Within WC, Ga at the Si position (Ga_Si) (site 2 of 2) in α-silicon nitride (space group P31c) (1 out of 12) (remark: doubtful) is found to have a total magnetization of the cell of 0.477 μB and a maximum site-projected spin moment of 0.072 μB.